crystal  case  functional  remark  result
InAlP2 (P-4m2) with 1.56% Ge substitution for P (3.4×10²⁰ cm⁻³)  ordered alloy, periodically repeated neutral dopants, lattice constants fixed at the undoped r2SCAN values, no SOC  LAK on r2SCAN geometries  not checked against measurements  undoped-host energy of the Γ–Z conduction valley 0.21 of the way from Γ toward Z, measured from the CBM 0.137 eV; doped-minus-undoped energy of the conduction valley at 0.21 of the way from Γ to Z relative to the conduction band edge 0.000 eV; energy of the conduction valley at R relative to the band edge in the undoped host 0.323 eV; doping-induced change in the energy of the R-point electron valley above the conduction band edge 0.001 eV
InAlP2 (P-4m2) with O on 3.12% of the P sites (6.8×10²⁰ cm⁻³)  ordered alloy, periodic array of neutral dopants, at the undoped r2SCAN lattice, no spin-orbit coupling  LAK on r2SCAN geometries  not checked against measurements  undoped-host energy of the Γ–Z conduction valley 0.21 of the way from Γ toward Z, measured from the CBM 0.137 eV; doped-minus-undoped energy of the conduction valley at 0.21 of the way from Γ to Z relative to the conduction band edge -0.039 eV; energy of the conduction valley at R relative to the band edge in the undoped host 0.323 eV
P-4m2 phase of InAlP2 with carbon substituted for 3.12% of its indium atoms (3.4×10²⁰ dopants per cm³)  chemically ordered alloy, supercell of neutral dopants, lattice constants from undoped r2SCAN, m dopant site, SOC not included  r2SCAN meta-GGA  not checked against measurements; another form is close in energy, and other methods may prefer it  undoped-host energy of the Γ–Z conduction valley 0.21 of the way from Γ toward Z, measured from the CBM 0.134 eV; doped-minus-undoped energy of the conduction valley at 0.21 of the way from Γ to Z relative to the conduction band edge -0.023 eV; energy of the conduction valley at R relative to the band edge in the undoped host 0.267 eV; doping-induced change in the energy of the R-point electron valley above the conduction band edge -0.001 eV